Computed values

La4Ga6O15 in Ima2; r²SCAN; density ρ: 5.94 g/cm^3; energy relative to competing phases: 12 meV/atom; E$_{coh}$ per atom: 5.79 eV per atom